When single Ta atom on S-deficient freestanding monolayer 1H-MoS2, two neighbouring S atoms removed from the top surface is calculated with HSE06+rVV10 on r²SCAN+rVV10 geometries (remark: the same calculation in r2SCAN+rVV10 missed its lab check; a lower state that displaces an atom of the sheet isn't counted), the binding energy (at its deepest site, against the free atom, positive if bound) is 7.30 eV and the energy relative to an adatom on the pristine sheet (at its deepest site) is -4.38 eV. When a W vacancy in a stack of amorphous HfO2 between W(110) electrodes with 6.2 more O per nm² (in the interfacial atomic layer of the electrode at interface 1, 2 O and 6 W nearest neighbours, areal density 8.8×10¹³ cm⁻²) is calculated with r2SCAN meta-GGA (remark: one site in one model; includes a wider rearrangement of the stack; only its sign was checked against measurements), the shift of the electron barrier (positive if the effective work function rises) is -0.06 eV. When the point defect Hg_{Ga} in IGZO (P2/m, monoclinic) (Ga and Zn ordered in rows, charge 0, spin 1/2, about Cs symmetry, nucleus: In with 6 O at 2.15 to 2.22 Å, 5.67 Å from the atom with the most spin, mean of 2 alike) is calculated with HSE06 hybrid DFT (remark: the isotropic part lacks core polarization), the isotropic ¹¹⁵In hyperfine coupling a is -27.6 MHz and the axial ¹¹⁵In hyperfine coupling b (A∥ = a + 2b) is 0.54 MHz. When the etch step (*Ge)2GeCl2 + Cl(g) → (*Ge)GeCl3 + *Ge• (Cl• breaking the Ge-Ge back bond; once the site has reacted with 1 Cl2) on mono-Cl-terminated Ge(100)-(2×1) (one Cl bonded to each dimer atom) (1.28 nm² slab cell) is calculated with rev-vdW-DF2//r²SCAN+rVV10 (remark: r2SCAN+rVV10 missed its lab check on barriers; includes the strain of a crowded layer; semilocal DFT tends to lower or remove radicals' barriers; the path was followed in a higher electronic state; without the halogen atom's spin-orbit coupling), the transition-state energy (relative to the separated reactants) is -0.39 eV. We ran ωB97M-V/SMD//B3LYP-D4 with 12 explicit outer waters plus a DLPNO-CCSD(T) correction found without them on [Cd(C3H4N2)(H2O)5]²⁺(aq) ⇌ [Cd(C3H4N2)(OH)(H2O)4]⁺(aq) + H⁺(aq) (ligand, in any protonation state: imidazole) (remark: the same calculation in ωB97M-V/SMD missed its lab check; the method's mean absolute error on like measurements is 1.9 log units) and found that its pKa at 25 °C is 8.9. We ran r²SCAN+rVV10//rev-vdW-DF2 on SiHF2(a) → SiF2(a) + H(a) on the Mo(111) facet (remark: the same calculation in rev-vdW-DF2 missed its lab check) and found that its activation barrier from the adsorbed reactant is 0.29 eV. We ran PBEsol on HSE06 geometries on the point defect C_{O} in ferroelectric orthorhombic hafnium oxide (charge +3, spin 1/2, on the O site with 4 Hf at a mean 2.18 Å, about C1 symmetry, nucleus: O with 1 C at 1.39 Å and 3 Hf at 2.15 to 2.44 Å, 1.39 Å from the atom with the most spin) (remark: the electron may be partly the host's own) and found that its isotropic ¹⁷O hyperfine coupling a is -4.04 MHz, its axial ¹⁷O hyperfine coupling b (A∥ = a + 2b) is -15.2 MHz, its quadrupole coupling eQVzz/h of ¹⁷O is -6.20 MHz and its net spin on the atom (in its Voronoi cell) is 0.095 electrons. We ran TASK on r²SCAN geometries on 4.5×10²⁰ cm⁻³ Te-doped SiC (polytype 3C, F-43m, C-site dopant fraction 0.926%) (periodically doped with neutral impurities, r2SCAN cell parameters from before doping, excluding SOC) (remark: the same calculation in HSE06 missed its lab check) and found that its optical effective mass (undoped host with as many electrons in rigid bands) is 0.327 m_e and its unscreened plasma energy (undoped host with as many electrons in rigid bands) is 1.94 eV. When the aqueous conversion of [Al(C3H7NO2)(OH)(H2O)4]²⁺ (octahedral, singlet, ligand bound by 1 carboxyl O, protonated at amine N) to [Al(C3H6NO2)(H2O)4]²⁺ (octahedral, singlet, ligand bound by 1 amine N and 1 carboxyl O) (balanced by liquid water; ligand, in any protonation state: L-alaninate) is calculated with LC-ωPBE-D3(BJ)/SMD//B3LYP-D4 with no outer waters (remark: not checked against measurements), the standard Gibbs energy change at 25 °C is -8.7 kJ/mol. We ran optB88-vdW//r²SCAN+rVV10 on the reaction Hf(NMe2)4 → Hf(NMe2)3* + NMe2* (Hf(NMe2)4 = tetrakis(dimethylamido)hafnium) at a full inhibitor layer of 3-hexyne (bound by hexyne → C6H9* + ½ H2; 2.7 per nm²) on bare Cu(111) (1.48 nm² cell) (remark: not checked against measurements; an unconfirmed saddle) and found that its transition-state energy (relative to the separated reactants) is 1.25 eV and its activation barrier (from the adsorbed state) is 2.09 eV. When SiH3(NMe2) adsorbed on Ru(0001), with a full layer of H in fcc hollows (molecular adsorbate, areal density 0.99 nm⁻²) is calculated with vdW-DF2 (remark: not checked against measurements), the adsorption energy (negative if bound) is 0.68 eV. We ran HSE06 hybrid DFT on interstitial H near the interface of SiO2 on Si0.75Ge0.25(110) strained to Si (0.6 Å into the Si0.75Ge0.25 from interface 2, bonded to 1 O at charge +1, bonded to 1 Si at charge -1) (remark: one site in one model; a metastable level; this method missed its lab check) and found that its transition level above valence band of Si0.75Ge0.25 (0/-1) is 0.30 eV, its transition level below conduction band of Si0.75Ge0.25 (0/-1) is 0.60 eV, its transition level above valence band of amorphous SiO2 (0/-1) is 4.17 eV and its transition level below conduction band of amorphous SiO2 (0/-1) is 3.31 eV.